compound; symmetry; case; functional; remark; result
diamond-cubic Ge; Fd-3m; O on Ge's site, at the measured lattice, charge -2, atom: Ge with 4 Ge at 2.48 to 3.19 Å and 1 O at 3.01 Å, 2.0 Å from the defect; PBEsol ΔSCF on r2SCAN geometries; "such values missed their lab check; one k-point can split like atoms by about 0.3 eV; less sure, as charge may have moved towards the hole; it made Ge-O's shifts about four times too small"; Ge 2p core-level shift (CLS) referenced to the ideal bulk crystal -1.04 eV
NiSi (nickel monosilicide); Pnma; freestanding [010]-oriented nanowire, 0.6 nm in diameter,, 8 atoms per repeat, as Ni4Si4; r2SCAN meta-GGA; -; density of states at the Fermi level 0.691 states/(eV atom)
substitutional Cl on the O site in amorphous Ga-Zn-O (Ga:Zn = 1:2); -; at an O site originally bonded to Ga at 1.85 Å, Zn at 1.97 Å, Zn at 2.02 Å, Zn at 2.12 Å, Fermi level at the conduction band minimum, against ½Cl2 and ½O2; DD-PBE0; "a learned potential made the glass; not checked against measurements; one site in one model; the ion has left its site, so it's more like an interstitial near a neutral vacancy"; formation energy at charge -1 1.58 eV
amorphous InGaZnO4 of low density (5.24 g/cm³); -; Ga atom (bonded to 4 O at 1.82 to 1.87 Å) (the higher in coupling of 2 such), defect-free, quenched sample 8; r2SCAN meta-GGA; "such values missed their lab check; a learned potential made the glass"; "NQCC C_Q for Ga-71 7.2 MHz; asymmetry parameter η of the electric field gradient tensor 0.23"
amorphous Al2O3 with 7.2 OH per nm²; -; "reaction MoCl5 → MoCl4* + Cl* at a full inhibitor layer of 1,3-diisopropylimidazol-2-ylidene (bound by IiPr → IiPr*; 0.9 per nm²), 1.11 nm² cell, gas at 10 Pa"; transition-state theory on optB88-vdW//r2SCAN+rVV10; "not checked against measurements; a product has no bond to the surface, and might desorb; a surface atom is drawn up, over an unknown barrier; from a constrained structure, not a true saddle; one patch of a glass that a learned potential made; the product can fall back, so it assumes a further step that takes 1 s; the slab has a lower form; with estimated vibrations"; "log10 of the net rate per site in s⁻¹ at 250 °C, for this reaction in the absence of competing ones 1.0; log10 of the net rate per site in s⁻¹ at 400 °C, for this reaction in the absence of competing ones 1.5; log10 of the net rate per site in s⁻¹ at 550 °C, for this reaction in the absence of competing ones -0.8"
3C-carborundum; -; carbon vacancies, charge +2; r2SCAN + T-matrix; "not checked against measurements; the defect's scattering is probably a little low; a weak resonance can come from the cell's size; a lower structure may have been missed; this charge state may not be the stable one"; phonon-scattering resonance frequency f_res 5.8 THz
F-terminated TiN(111) (a full F monolayer on the sites of the next N layer); -; reaction F* + aniline → NHPh* + HF, 0.93 nm² cell, gas at 10 Pa; transition-state theory on r2SCAN+rVV10; this method missed its lab check on sticking probabilities; "log10 of the net rate per site in s⁻¹ at 150 °C, for this reaction in the absence of competing ones -22.5; log10 of the net rate per site in s⁻¹ at 250 °C, for this reaction in the absence of competing ones -18.4; log10 of the net rate per site in s⁻¹ at 350 °C, for this reaction in the absence of competing ones -15.6; log10 of the net rate per site in s⁻¹ at 450 °C, for this reaction in the absence of competing ones -13.6"
Si-Si bond cleavage in Si(SiH3)(OH)F-SiH3 (a cluster model of silicon) by HF in aqueous solution; -; 3 further explicit waters, etchant at 1 mol/L, associative path; LC-ωPBE-D3(BJ)/SMD//B3LYP-D4; this method missed its lab check; "ΔG‡(25 °C, largest rise from reactants or any earlier minimum) 90.6 kJ/mol; common logarithm of the transition-state theory (TST) rate per bond per second in 1 molar etchant at 25 °C -3.1"
bare copper(111); -; reaction AlMe2(OiPr) → AlMe(OiPr)* + Me* (AlMe2(OiPr) = isopropoxodimethylaluminium), 0.88 nm² cell, gas at 10 Pa; transition-state theory on optB88-vdW//r2SCAN+rVV10; r2SCAN+rVV10 missed its lab check on sticking probabilities; log10 of the first-order rate constant for reaction of the adsorbed species, in s⁻¹, at 250 °C 7.8
InP (F-43m) with Mg on 6.25% of the In sites (1.2×10²¹ cm⁻³); -; periodic array of neutral dopants, at the undoped r2SCAN+rVV10 lattice, no spin-orbit coupling; r2SCAN meta-GGA; not checked against measurements; "VBM energy of the doped crystal relative to the pristine VBM, after alignment at the host cores 0.050 eV; VBM spectral weight 99 %; Mg character at the top of the valence band 0.5 %; ΔE_CBM (doped minus undoped, host cores aligned) 0.166 eV; spectral weight retained by the conduction band edge 97 %; Mg contribution to the conduction band minimum 0.5 %"
aqueous etch step in which water breaks the Si-H bond of SiGe (modeled as the cluster Si(GeH3)(OH)2-H); -; 3 further explicit waters, in pure water, associative path; r2SCAN-D4/SMD//B3LYP-D4; "this method missed its lab check; in ωB97M-V/SMD it lies below a neighboring minimum, so is no barrier from that side"; Gibbs activation energy ΔG‡ of TS1 measured from the separate reactants (2 H transfers with formation of the Si-O bond, 25 °C) 66.1 kJ/mol
the gas-phase protolysis TaCl5 + HCOOH → Ta(HCOO)Cl4 + HCl; -; -; CCSD(T)//ωB97X-D3(BJ); "the same calculation in ωB97M-V missed its lab check on activation energies; its basis overbinds saddles with such heavy atoms, so the barrier is probably too low"; ΔH‡(298 K) relative to separated reactants on the singlet surface -7.4 kJ/mol
gaseous MoOCl; -; name: chlorooxomolybdenum; B2GP-PLYP-D3(BJ)//ωB97X-D3(BJ); not checked against measurements; "vertical IE 8.36 eV; adiabatic ionization energy (AIE) 8.21 eV; electron affinity (vertical) 1.39 eV"
hcp Ru (11-23)[1-100] symmetrical tilt grain boundary containing Mn; -; substituting for Ru, 1.21 solute atoms per nm²; r2SCAN + Landauer transport; "this method missed its lab check on pure metals' clean boundaries; what a magnetic solute adds depends strongly on the functional; may not be converged"; "solute contribution to the specific grain boundary resistance 0.003 fΩ m²; area-normalized resistance 0.653 fΩ m²; mean probability of electron backscattering at the interface 53.2 %; Landauer conductance per unit area 0.8152 ×10¹⁵ S/m²"
dissociative electron attachment to gas-phase Ti(SiH3)4 forming SiH3⁻ and Ti(SiH3)3; -; -; B2GP-PLYP-D3(BJ)//ωB97X-D3(BJ); not checked against measurements; thermochemical threshold at 0 K 0.71 eV
CH2OH* dissociation into CH2* and OH* on Co(0001); -; -; rev-vdW-DF2; -; "TS C···O distance (bond cleavage) 1.95 Å; ν‡ (magnitude of the imaginary frequency, fixed slab) 329 1/cm; Q_ads^TS (Bader, net) -0.61 e; ZPE correction to the forward barrier -0.09 eV"
gaseous Si(O)Me⁻; -; singlet, anion of: methyloxosilicon; ωB97X-D3(BJ); -; "ZPE 1.019 eV; max. harmonic vib. freq. 3087 1/cm"
a-In–Ga–Zn–O with cation ratio In:Ga:Zn = 3:1:2; -; O atom (bonded to 1 In, 1 Ga and 1 Zn at 1.81 to 2.17 Å) (the higher in coupling of 2 such), defect-free, quenched sample 7; r2SCAN with semicore states; "such values missed their lab check; a learned potential made the glass"; ¹⁷O quadrupolar coupling constant C_Q 5.22 MHz
SrRu4Sb12; Im-3; r2SCAN structure; r2SCAN with spin–orbit coupling; -; "G/A (ballistic) across (001) 0.122 ×10¹⁵ S/m²; G/A (ballistic) across (110) 0.128 ×10¹⁵ S/m²; G/A (ballistic) across (111) 0.129 ×10¹⁵ S/m²"
bare hexagonal La2O3(0001); -; "surface O atom (bonded to 3 La, and to Si of the adsorbate; 0.5 Å above the adsorbate-free surface's top heavy atom) beside the adsorbed product of the step SiMe3(NMe2) → SiMe3* + NMe2*, coverage 0.83 per nm²"; r2SCAN ΔSCF on r2SCAN+rVV10 geometries; "its lab check passed, but had no case like this; the substrate's O line converged slowly; the product may have lower forms; a little less sure, as it converged slowly"; "XPS chemical shift of O 1s from the substrate component 2.03 eV; final-state contribution to the O 1s core-level shift relative to the substrate peak 0.81 eV"
Ti-doped polar orthorhombic Hf0.5Zr0.5O2 (Pca2₁) with Ti on 12.5% of cation sites; -; stress-free, one quasi-random Hf14Zr14Ti4O64 cell; DFT-LDA; not checked against measurements; computed band-gap energy (counting any defect levels) 2.97 eV
Si(100)-(2×1), with one H on each dimer atom; -; reaction HfI4 → HfI3* + I* (opening one of the surface's Si-Si bonds), 1.18 nm² cell, gas at 10 Pa; transition-state theory on r2SCAN+rVV10; "this method missed its lab check on sticking probabilities; a lower path may exist; the product can fall back, so it assumes a further step that takes 1 s; with estimated vibrations"; "log10 of the net rate per site in s⁻¹ at 150 °C, for this reaction in the absence of competing ones -35.8; log10 of the net rate per site in s⁻¹ at 250 °C, for this reaction in the absence of competing ones -31.8; log10 of the net rate per site in s⁻¹ at 350 °C, for this reaction in the absence of competing ones -29.0; log10 of the net rate per site in s⁻¹ at 450 °C, for this reaction in the absence of competing ones -27.0"
Si–Si bond scission in SiH(SiH3)2-SiH3 (Si cluster model) by aqueous HF in the presence of HCl; -; 3 further explicit waters, etchant at 1 mol/L, its parts already together, direct path with no adduct; PBE0-D3(BJ)/SMD//B3LYP-D4; this method missed its lab check; "ΔG‡(25 °C, largest rise from reactants or any earlier minimum) 133.8 kJ/mol; lg(k/s⁻¹) per bond from Eyring theory at 25 °C and c(preassociated etchant) = 1 mol/L -10.7"
the aqueous reaction Si(NH2)3(NHCH3) + HF → CH3(NH2) + SiF(NH2)3; -; undissociated molecules at 1 mol/L in pure water, no explicit solvent; ωB97M-V/C-PCM//B3LYP-D4; checked against only a few measurements; free-energy change ΔG from reactants to products at 25 °C -98.2 kJ/mol